Computed values

Task: estimate the DFT-r2SCAN result for Si at the Σ9 (221)[1-10] symmetric tilt grain boundary in bcc Mo (substituting on the most compressed Mo site, one solute atom per 0.89 nm²) (remark: this method missed its lab check).
Answer: segregation energy from a substitutional site in bulk Mo (negative if bound) -1.44 eV